{"formula": "Ga-Zn-O in the amorphous phase (Ga:Zn at. ratio 2:1)", "case": "O vacancy (charge +1; the missing O was bonded to 3 Ga; nearest metals Ga at 1.6 Å, Ga at 2.1 Å, Ga at 2.2 Å, Ga at 3.1 Å and Zn at 3.3 Å)", "xc": "hybrid DFT (HSE06)", "remark": "not checked against measurements; a learned potential made the glass", "excess energy over the mean of the next higher and next lower charge states (positive means never the ground state) [eV]": 1.09}